Computed values

ωB97M-V/SMD//B3LYP-D4 run on the aqueous cleavage of the Si-O bond of Si(OH)F2-OH by H3PO4, 3 further explicit waters, etchant at 1 mol/L, associative path (remark: this method missed its lab check) finished: electronic energy of the third transition state relative to the separated reactants (Si-O breaks) = -30.4 kJ/mol, electronic energy of the product complex relative to the separated reactants = -43.8 kJ/mol
PBEsol on rescaled r2SCAN geometries run on Au [Fm-3m], free-standing (100) slab, 0.62 nm thick,, 3-atomic-layer-thick film (remark: not checked against measurements) finished: excess energy over the bulk crystal (0 K) = 0.417 eV/atom, excess energy per nominal surface area (0 K) = 1.20 J/m²
PBE0-D3(BJ)//ωB97X-D3(BJ) run on gas-phase dissociative ionization e⁻ + Zr(OtBu)4 → Zr(OtBu)3⁺ + OtBu + 2 e⁻ (remark: not checked against measurements) finished: thermochemical threshold energy at 0 K = 10.38 eV
DFT-PBEsol run on TaSi2 [P6222], off-center N on the Si site (remark: not checked against measurements) finished: formation energy relative to that of N's most stable site (extreme Ta-rich limit, where a native defect costs no energy) = 0.00 eV, formation energy relative to that of N's most stable site (extreme Si-rich limit, where a native defect costs no energy) = 2.65 eV, formation energy relative to that of N's most stable site (chemical potentials midway between their two extremes) = 0.74 eV
DFT-HSE06 run on HfSiO4 [I41/amd], vacancy of O, charge -3, spin 1/2, about Cs symmetry, nucleus: O with 1 Si at 1.63 Å and 2 Hf at 2.12 to 2.25 Å, 3.73 Å from the atom with the most spin, mean of 2 alike (remark: the state is in doubt) finished: isotropic ¹⁷O hyperfine coupling a = -6.49 MHz, axial ¹⁷O hyperfine coupling b (A∥ = a + 2b) = -1.12 MHz, quadrupole coupling eQVzz/h of ¹⁷O = -3.03 MHz, field-gradient asymmetry η = 0.85, net spin on the atom (in its Voronoi cell) = 0.021 electrons, net s spin on the atom (in its PAW sphere) = 0.001 electrons
TASK run on near-interface H_i at the GaN(0001)/pseudomorphic Al0.5Ga0.5N interface, Ga-polar (0001) GaN/Al0.5Ga0.5N interface #1, site 5.3 Å into GaN, 1-fold coordinated to N at q = +1, 3-fold to Ga at q = -1 (remark: one site in one model; shallow levels aren't counted) finished: stable charge with the Fermi level at the VBM of GaN = 1 e, stable charge with the Fermi level at the CBM of GaN = -1 e
RPBE//rev-vdW-DF2 run on CCHCHCHC(C)CHC adsorbed on Ru(0001) precovered with 3.9 O per nm², 1.02 nm² cell (remark: the same calculation in rev-vdW-DF2 missed its lab check on clean surfaces) finished: formation energy (against CH4(g) and H2(g)) = 11.06 eV, change in adsorption energy from the clean surface (positive if weaker) = 1.01 eV
HSE06 on r2SCAN+rVV10 geometries run on unsupported 8-cation-layer ZrO2 (100) slab cleaved from the antipolar Pbca phase, indices in the a, b, c = 10.1, 5.3, 5.1 Å setting, adsorbate-free (remark: not checked against measurements; the k-mesh can miss a band edge) finished: ionisation energy (mean of both faces) = 8.11 eV, electron affinity (mean of both faces) = 2.96 eV, computed band gap (counting any surface states) = 5.15 eV
ωB97X-D3(BJ) run on homogeneous gas reaction in which NiCl2 and Al(CH3)3 swap ligands to yield Ni(CH3)Cl and Al(CH3)2Cl finished: reaction entropy at 298 K and 1 bar = 27.7 J/(mol K), zero-point contribution to the reaction enthalpy = 0.0 kJ/mol
r2SCAN+rVV10 with PBEsol's Born charges and ε∞ run on TiO2:Y (rutile, 2 Y_Ti + 1 V_O in 8 f.u.), (101) film with in-plane lattice fixed to RuO2, most favorable arrangement found, P1 symmetry, in the ideal rutile frame, one domain, fixed-cell response at 0 K (remark: this method missed its lab check; the rutile cell is partly reconstructed; the cell is polar, so this may be a frozen ferroelectric's response; undoped rutile TiO2 comes out much too soft) finished: mean static permittivity = 39.1, static permittivity normal to the film = 45.0, static permittivity along a = 31.7, static permittivity along b = 29.9, static permittivity along c = 55.6
LAK on r2SCAN geometries run on amorphous InGaZnO4 (cooled at 3 K/ps), O atom (bonded to 2 In and 2 Zn; 3.25 Å from the defect) at an O vacancy holding one H (charge -1; as H on metal; the missing O was bonded to 2 In, 1 Ga and 1 Zn; nearest metals Zn at 1.7 Å, Ga at 1.7 Å, In at 2.0 Å, In at 2.3 Å and Zn at 3.2 Å) (remark: such values missed their lab check; a learned potential made the glass; it may ionize in a larger cell; metals trap two of the electrons, and in HSE06 such forms are almost never as stable as charge +1) finished: quadrupole coupling C_Q of ¹⁷O = 2.78 MHz
rev-vdW-DF2 run on adsorbed SiH3N(C(CH3)(NCH3))(CH3) on δ-Ni2Si(100) (Ni termination, lattice parameters b < a < c) (remark: this method missed its lab check; some starts fell apart, so it may be short-lived) finished: adsorption energy (negative if bound) = -2.82 eV, formation energy (against CH4(g), NH3(g), SiH4(g) and H2(g)) = 1.45 eV
r2SCAN + one-dimensional multiphonon theory with HSE06 coupling run on diamond-cubic Ge [Fd-3m], Mn on Ge's site, net spin 4 μB at charge -1 and 5 μB at charge -2 (remark: the carrier changes its orbital on the way; from an extrapolated curve; other routes probably dominate; such values missed their lab check badly, and real capture can be far faster) finished: direct multiphonon capture cross-section at 300 K (hole capture at charge -2) = 7.7e-23 cm²
DD-r2SCAN run on Si, Mn_Si defect, lowest-energy configuration for each charge state finished: relaxation volume (charge -1, Fermi level at the valence band top) = 4.8 Å³, relaxation volume (charge -1, Fermi level at the conduction band bottom) = 7.5 Å³, slope of the formation energy with tensile biaxial strain in the (001) plane (charge -1, Fermi level at the valence band top, minimum over orientations) = -119 meV/%, slope of the formation energy with tensile biaxial strain in the (001) plane (charge -1, Fermi level at the valence band top, maximum over orientations) = 4 meV/%, slope of the formation energy with tensile strain under uniaxial stress along [110] (charge -1, Fermi level at the valence band top, minimum over orientations) = -56 meV/%, slope of the formation energy with tensile strain under uniaxial stress along [110] (charge -1, Fermi level at the valence band top, maximum over orientations) = 2 meV/%
rev-vdW-DF2 run on dissociation of adsorbed SiClN(CH3)2 into adsorbed SiN(CH3)2 and an adsorbed Cl atom on Si-terminated PtSi(011) (axes b < a < c) finished: Si-Cl distance in the transition state (breaking bond) = 2.54 Å, magnitude of the transition state's imaginary frequency (rigid slab) = 56 cm-1, net Bader charge on the adsorbate in the transition state = 0.10 e, zero-point correction to the forward barrier = -0.05 eV
r2SCAN+rVV10 run on CO adsorbed on β-Si3N4(0001) with 6.0 OH and 6.0 NH per nm², coverage 0.67 per nm², intact (remark: the surface is metastable, as it has a lower form) finished: shortest nonbonded distance from adsorbate C to surface H = 2.59 Å, largest change in C-O bond length on adsorption = -0.002 Å
DFT-r2SCAN run on V_OH defect (one H inside an O vacancy) in a-In-Ga-Zn-O with In:Ga:Zn = 2:1:3, q = -1, H–Zn = 1.70 and 1.80 Å, nearest O at 2.71 Å from H (remark: a learned potential made the glass; this method's wavenumbers just missed their lab check) finished: highest harmonic wavenumber of H = 1369 cm-1, Bader charge of H = -0.47 e
RPBE//rev-vdW-DF2 run on reaction of adsorbed SiH4 with adsorbed Br to give adsorbed SiH3 and adsorbed HBr on Mo(110) pre-covered with 6.2 Br atoms per nm², periodic surface cell of 1.12 square nanometres (remark: an adsorbed state may be short-lived; the barrier may be too high, as the path starts above the reactants' lowest state; only an estimate, as no saddle converged; further bonds break past the saddle) finished: reverse activation barrier from the separately adsorbed products = 0.89 eV
HSE06 + one-dimensional multiphonon theory run on 4H-SiC [P63mc], As on Si's site next to a vacancy of C, on the hexagonal site of Si and the quasi-cubic site of C, net spin 1 μB at charge 0 and 0 μB at charge -1 (remark: depends on where the coupling is taken; such values missed their lab check badly, and real capture can be far faster) finished: direct multiphonon capture cross-section at 300 K (electron capture at charge 0) = 1.3e-15 cm², direct multiphonon capture cross-section at 150 K (electron capture at charge 0) = 1.6e-15 cm², direct multiphonon capture cross-section at 450 K (electron capture at charge 0) = 1.1e-15 cm², direct multiphonon capture coefficient at 300 K (electron capture at charge 0) = 2.5e-08 cm³/s, activation energy of the capture cross-section near 300 K (electron capture at charge 0) = -0.01 eV
transition-state theory on r2SCAN+rVV10 (no better than guessing on published processes) run on amorphous MoO3 with 4.1 OH per nm² (a model of molybdenum's native oxide) versus amorphous HfO2 with 6.7 OH per nm², initial uptake of MoO2Cl2 after the inhibitor 3-hexyne (100 Pa; a full layer wherever it stays), precursor at 10 Pa (remark: this method missed its lab check on sticking probabilities; first steps on ideal surfaces, not a film's selectivity; one patch of a glass that a learned potential made; this approach missed its lab check on selectivity; uptake on oxidised Mo is rough) finished: log10 of the uptake rate on oxidised Mo over that on HfO2 (250 °C) = -6.8, log10 of the uptake rate on oxidised Mo over that on HfO2 (400 °C) = -6.3
CCSD(T)//ωB97X-D3(BJ) run on gas-phase ion-pair formation e⁻ + IrCp(C2H4) → IrCp⁻ + C2H4⁺ + e⁻ (remark: not checked against measurements) finished: thermochemical threshold energy at 0 K = 12.18 eV
ωB97M-V without VV10//ωB97X-D3(BJ) run on gaseous Ir(OH)2, name: dihydroxoiridium (remark: not checked against measurements; a ground state's spin is unsure; spin-contaminated) finished: mean static electronic polarizability = 7.26 Å³
scalar-relativistic Hartree-Fock run on Na + Y system (two neutral atoms in free space), for the lowest-energy unrestricted determinant found (remark: unlike r2SCAN's) finished: net number of unpaired spins (1.3 Å apart) = 2, net number of unpaired spins (1.5 Å apart) = 0.00, net number of unpaired spins (3 Å apart) = 2
RPBE-D3//r2SCAN+rVV10 run on SiMeCl3 adsorbed on amorphous Al2O3 with 7.2 OH per nm², coverage 0.90 per nm², reacted: split into SiCH3Cl2 (on O) and Cl (unbound), 1 Si-Cl bond opened (remark: not checked against measurements; one small patch, and a learned potential made the glass; the surface is metastable, as it has a lower form; other products may be lower) finished: reactive adsorption energy from the gas (negative if exothermic) = -1.56 eV